Compound	Symmetry	System	Theory	Remark	Isotropic hyperfine parameter a for zirconium-91 [MHz]
AlN	-	Zr–C complex (Zr_Al–C_N), charge -1, spin 1/2, about Cs symmetry, nucleus: Zr with 4 N at 2.09 to 2.78 Å and 1 C at 2.14 Å, part of the defect and with the most spin	r²SCAN on HSE06 geometries	hardly checked against measurements for such a metal; much of the isotropic part may be the PAW potential's error; the isotropic part is numerically unsure by about 3 MHz; the orbital term is left out, and may be large; the isotropic part lacks core polarization; in a test radical the isotropic part was over 25% off the all-electron value	24.3
monoclinic ZrO2	P21/c	Ge on Zr's site next to interstitial F, charge 0, spin 1/2, about C1 symmetry, nucleus: Zr with 8 O at 2.05 to 2.38 Å, 2.23 Å from the atom with the most spin	PBEsol on HSE06 geometries	a lower, rearranged state exists; the isotropic part is numerically unsure by about 3 MHz; the isotropic part lacks core polarization	10.5
cubic Y2O3	-	vacancy–Zr complex (V_O–Zr_Y), charge 0, spin 1/2, on the Y site with 6 O at a mean 2.28 Å, about C1 symmetry, nucleus: Zr with 5 O at 2.08 to 2.32 Å, part of the defect and with the most spin	HSE06 hybrid DFT	the isotropic part is numerically unsure by about 3 MHz; the isotropic part lacks core polarization	-23.3
HfZrO4	Pc	Al on Hf's site next to La on Zr's site, polar orthorhombic phase, Hf and Zr in alternate (001) planes, charge -1, spin 1/2, about C1 symmetry, nucleus: Zr with 7 O at 2.06 to 2.28 Å, 2.14 Å from the atom with the most spin	PBEsol on HSE06 geometries	this charge is never the stable one; the isotropic part is numerically unsure by about 3 MHz; the isotropic part lacks core polarization	9.40